Calculated properties

| formula | space group | system | theory | strain-induced change in total energy [meV atom⁻¹] | average of the two in-plane principal stresses (tension taken as positive) [GPa] |
|---|---|---|---|---|---|
| Cr7 Mo1 N8 | Cm | +1.5% biaxial strain in the (001) plane, other dimensions held | MACE-MPA-0 (machine-learned potential) | 6.076 | 7.369 |